Simulation summary

## Cu2BeGeTe4 (I-4), temperature: 300, mass of: Te, mass: 79.0
Boltzmann equation in r2SCAN, with Te's mass set to 79 results
relative coherence contribution to the lattice thermal conductivity at 300 K (BTE, r2SCAN, one element's mass changed): 0.75 %
four-phonon scattering fraction for heat-carrying modes at 300 K from the Boltzmann transport equation with r2SCAN and an altered atomic mass for one element: 10.8 %
phonon MFP at 50% κL accumulation at 300 K from the r2SCAN BTE with the atomic mass of one element modified: 148.6 nm
κL along a at 300 K (BTE, r2SCAN, one element's mass modified): 9.71 W m⁻¹ K⁻¹
κl,b (300 K, BTE, r2SCAN, mass substitution on one element): 9.71 W m⁻¹ K⁻¹
κph ∥ c (300 K, phonon BTE, DFT-r2SCAN, modified mass for one element): 9.74 W m⁻¹ K⁻¹

## Cu2CdGeTeS3 (Cm), temperature: 300, mass of: Cd, mass: 65.4
Boltzmann equation in r2SCAN, with Cd's mass set to 65.4 results
relative coherence contribution to the lattice thermal conductivity at 300 K (BTE, r2SCAN, one element's mass changed): 2.89 %
four-phonon scattering fraction for heat-carrying modes at 300 K from the Boltzmann transport equation with r2SCAN and an altered atomic mass for one element: 14.9 %
phonon MFP at 50% κL accumulation at 300 K from the r2SCAN BTE with the atomic mass of one element modified: 115.2 nm
κL along a at 300 K (BTE, r2SCAN, one element's mass modified): 4.07 W m⁻¹ K⁻¹
κl,b (300 K, BTE, r2SCAN, mass substitution on one element): 4.03 W m⁻¹ K⁻¹
κph ∥ c (300 K, phonon BTE, DFT-r2SCAN, modified mass for one element): 3.82 W m⁻¹ K⁻¹

## Li4Sr2MgSi2N6 (C2/m), temperature: 300, mass of: Mg, mass: 3.0
Boltzmann equation in r2SCAN, with Mg's mass set to 3 results
relative coherence contribution to the lattice thermal conductivity at 300 K (BTE, r2SCAN, one element's mass changed): 16.00 %
four-phonon scattering fraction for heat-carrying modes at 300 K from the Boltzmann transport equation with r2SCAN and an altered atomic mass for one element: 10.0 %
phonon MFP at 50% κL accumulation at 300 K from the r2SCAN BTE with the atomic mass of one element modified: 15.4 nm
κL along a at 300 K (BTE, r2SCAN, one element's mass modified): 3.06 W m⁻¹ K⁻¹
κl,b (300 K, BTE, r2SCAN, mass substitution on one element): 2.27 W m⁻¹ K⁻¹
κph ∥ c (300 K, phonon BTE, DFT-r2SCAN, modified mass for one element): 3.06 W m⁻¹ K⁻¹

## chalcopyrite AgAlTe2, temperature: 300, grain: 20, mass of: Ag, mass: 63.5
Boltzmann equation in r2SCAN, with Ag's mass set to 63.5 results
relative coherence contribution to the lattice thermal conductivity at 300 K (BTE, r2SCAN, one element's mass changed): 4.00 %
four-phonon scattering fraction for heat-carrying modes at 300 K from the Boltzmann transport equation with r2SCAN and an altered atomic mass for one element: 27.0 %
phonon MFP at 50% κL accumulation at 300 K from the r2SCAN BTE with the atomic mass of one element modified: 62.1 nm
κL along a at 300 K (BTE, r2SCAN, one element's mass modified): 2.46 W m⁻¹ K⁻¹
κl,b (300 K, BTE, r2SCAN, mass substitution on one element): 2.46 W m⁻¹ K⁻¹
κph ∥ c (300 K, phonon BTE, DFT-r2SCAN, modified mass for one element): 2.18 W m⁻¹ K⁻¹

## MgZnPtO4 (Imma), temperature: 300, grain: 20, mass of: Pt, mass: 24.3
Boltzmann equation in r2SCAN, with Pt's mass set to 24.3 results
relative coherence contribution to the lattice thermal conductivity at 300 K (BTE, r2SCAN, one element's mass changed): 1.79 %
four-phonon scattering fraction for heat-carrying modes at 300 K from the Boltzmann transport equation with r2SCAN and an altered atomic mass for one element: 5.3 %
phonon MFP at 50% κL accumulation at 300 K from the r2SCAN BTE with the atomic mass of one element modified: 177.2 nm
κL along a at 300 K (BTE, r2SCAN, one element's mass modified): 20.14 W m⁻¹ K⁻¹
κl,b (300 K, BTE, r2SCAN, mass substitution on one element): 27.80 W m⁻¹ K⁻¹
κph ∥ c (300 K, phonon BTE, DFT-r2SCAN, modified mass for one element): 21.95 W m⁻¹ K⁻¹

## calcium cadmium arsenide (Ca2CdAs2) (Cmc21), temperature: 300, mass of: Ca, mass: 87.6
Boltzmann equation in r2SCAN+rVV10, with Ca's mass set to 87.6 results
relative coherence contribution to the lattice thermal conductivity at 300 K (BTE, r2SCAN, one element's mass changed): 8.00 %
four-phonon scattering fraction for heat-carrying modes at 300 K from the Boltzmann transport equation with r2SCAN and an altered atomic mass for one element: 6.0 %
phonon MFP at 50% κL accumulation at 300 K from the r2SCAN BTE with the atomic mass of one element modified: 30.1 nm
κL along a at 300 K (BTE, r2SCAN, one element's mass modified): 2.27 W m⁻¹ K⁻¹
κl,b (300 K, BTE, r2SCAN, mass substitution on one element): 1.41 W m⁻¹ K⁻¹
κph ∥ c (300 K, phonon BTE, DFT-r2SCAN, modified mass for one element): 1.64 W m⁻¹ K⁻¹

## dysprosium scandium sulfide (DyScS3) (Pnma), temperature: 300, mass of: Dy, mass: 45.0
Boltzmann equation in r2SCAN, with Dy's mass set to 45 results
relative coherence contribution to the lattice thermal conductivity at 300 K (BTE, r2SCAN, one element's mass changed): 15.59 %
four-phonon scattering fraction for heat-carrying modes at 300 K from the Boltzmann transport equation with r2SCAN and an altered atomic mass for one element: 14.0 %
phonon MFP at 50% κL accumulation at 300 K from the r2SCAN BTE with the atomic mass of one element modified: 9.7 nm
κL along a at 300 K (BTE, r2SCAN, one element's mass modified): 3.32 W m⁻¹ K⁻¹
κl,b (300 K, BTE, r2SCAN, mass substitution on one element): 2.68 W m⁻¹ K⁻¹
κph ∥ c (300 K, phonon BTE, DFT-r2SCAN, modified mass for one element): 2.60 W m⁻¹ K⁻¹

## low-temperature Li3AsO4, temperature: 300, mass of: Li, mass: 39.0
Boltzmann equation in r2SCAN, with Li's mass set to 39 results
relative coherence contribution to the lattice thermal conductivity at 300 K (BTE, r2SCAN, one element's mass changed): 3.46 %
four-phonon scattering fraction for heat-carrying modes at 300 K from the Boltzmann transport equation with r2SCAN and an altered atomic mass for one element: 5.8 %
phonon MFP at 50% κL accumulation at 300 K from the r2SCAN BTE with the atomic mass of one element modified: 53.5 nm
κL along a at 300 K (BTE, r2SCAN, one element's mass modified): 9.98 W m⁻¹ K⁻¹
κl,b (300 K, BTE, r2SCAN, mass substitution on one element): 8.89 W m⁻¹ K⁻¹
κph ∥ c (300 K, phonon BTE, DFT-r2SCAN, modified mass for one element): 12.44 W m⁻¹ K⁻¹

## SnGe3O8 (P3221), temperature: 300, mass of: Sn, mass: 28.1
Boltzmann equation in r2SCAN, with Sn's mass set to 28.1 results
relative coherence contribution to the lattice thermal conductivity at 300 K (BTE, r2SCAN, one element's mass changed): 18.00 %
four-phonon scattering fraction for heat-carrying modes at 300 K from the Boltzmann transport equation with r2SCAN and an altered atomic mass for one element: 24.0 %
phonon MFP at 50% κL accumulation at 300 K from the r2SCAN BTE with the atomic mass of one element modified: 32.4 nm
κL along a at 300 K (BTE, r2SCAN, one element's mass modified): 2.09 W m⁻¹ K⁻¹
κl,b (300 K, BTE, r2SCAN, mass substitution on one element): 2.09 W m⁻¹ K⁻¹
κph ∥ c (300 K, phonon BTE, DFT-r2SCAN, modified mass for one element): 4.69 W m⁻¹ K⁻¹

## LiCaAl3N4 (I41/a), temperature: 300, mass of: Ca, mass: 4.0
Boltzmann equation in r2SCAN, with Ca's mass set to 4 results
relative coherence contribution to the lattice thermal conductivity at 300 K (BTE, r2SCAN, one element's mass changed): 17.73 %
four-phonon scattering fraction for heat-carrying modes at 300 K from the Boltzmann transport equation with r2SCAN and an altered atomic mass for one element: 14.2 %
phonon MFP at 50% κL accumulation at 300 K from the r2SCAN BTE with the atomic mass of one element modified: 64.5 nm
κL along a at 300 K (BTE, r2SCAN, one element's mass modified): 7.14 W m⁻¹ K⁻¹
κl,b (300 K, BTE, r2SCAN, mass substitution on one element): 7.14 W m⁻¹ K⁻¹
κph ∥ c (300 K, phonon BTE, DFT-r2SCAN, modified mass for one element): 9.16 W m⁻¹ K⁻¹

## Mg2ZnP2 (P3m1), temperature: 300, mass of: Zn, mass: 24.3
Boltzmann equation in r2SCAN+rVV10, with Zn's mass set to 24.3 results
relative coherence contribution to the lattice thermal conductivity at 300 K (BTE, r2SCAN, one element's mass changed): 9.76 %
four-phonon scattering fraction for heat-carrying modes at 300 K from the Boltzmann transport equation with r2SCAN and an altered atomic mass for one element: 14.3 %
phonon MFP at 50% κL accumulation at 300 K from the r2SCAN BTE with the atomic mass of one element modified: 13.3 nm
κL along a at 300 K (BTE, r2SCAN, one element's mass modified): 3.24 W m⁻¹ K⁻¹
κl,b (300 K, BTE, r2SCAN, mass substitution on one element): 3.24 W m⁻¹ K⁻¹
κph ∥ c (300 K, phonon BTE, DFT-r2SCAN, modified mass for one element): 1.98 W m⁻¹ K⁻¹

## orthorhombic SrSnO3 (Pnma), temperature: 300, mass of: Sr, mass: 40.1
Boltzmann equation in r2SCAN, with Sr's mass set to 40.1 results
relative coherence contribution to the lattice thermal conductivity at 300 K (BTE, r2SCAN, one element's mass changed): 10.59 %
four-phonon scattering fraction for heat-carrying modes at 300 K from the Boltzmann transport equation with r2SCAN and an altered atomic mass for one element: 12.1 %
phonon MFP at 50% κL accumulation at 300 K from the r2SCAN BTE with the atomic mass of one element modified: 22.5 nm
κL along a at 300 K (BTE, r2SCAN, one element's mass modified): 5.65 W m⁻¹ K⁻¹
κl,b (300 K, BTE, r2SCAN, mass substitution on one element): 5.67 W m⁻¹ K⁻¹
κph ∥ c (300 K, phonon BTE, DFT-r2SCAN, modified mass for one element): 5.68 W m⁻¹ K⁻¹